OFR2 run on Sc7Si2Te2 (Imm2, orthorhombic), substitutional Br impurity at the Te site (7-fold site), 1 in 6 (remark: doubtful: it includes the strain energy of another functional's geometry) finished: substitution energy = 0.4 eV
GGA-PBEsol run on V3Ni intermetallic (Pm-3n, cubic), substitutional Sb impurity at the Ni site, 1 in 8 finished: substitution energy = 0.5 eV
HSE12 run on IrSbAs, slab model of the (001) surface, about 9 Å thick (on the ordered crystal's own axes) finished: work function = 4.7 eV
r²SCAN run on MgCdZnSeS2 (C2, monoclinic) (remark: doubtful: it includes the strain energy of another functional's geometry) finished: energy of mixing from MgCdZnS3 and MgCdZnSe3 in the Imm2 structure = 1.189 meV/atom